DFT results

| Crystal | Symmetry | Method | Result |
|---|---|---|---|
| tetragonal Fe₆RhSi | P4/mmm | r2SCAN | minimum Fe–Fe interatomic distance 2.49 Å; minimum Fe–Si interatomic distance 2.49 Å; minimum Fe–Rh interatomic distance 2.52 Å |
| tetragonal La₂O₂Se (lanthanum oxyselenide) | I4/mmm | r²SCAN with spin–orbit coupling | spin-orbit-induced spin splitting in the valence band 0.00 meV; valence-band spin-splitting strength αv 0.00 eV Å; conduction-electron spin splitting 0.00 meV; conduction-band spin-splitting coefficient α 0.00 eV Å |